* O vacancy with 2 N in place of 2 O beside it near the interface of monoclinic HfO2(001) on amorphous SiO2, d = 0.7 Å from interface 1 into m-HfO2: TASK (remark: one site in one model; a metastable level in HSE06; involves a charge at which two N have bonded as N2 or its anion; the defect moves or rebonds away from this site; the same calculation in HSE06 missed its lab check) trap level Et(+5/+4) above EV of monoclinic HfO2 1.67 eV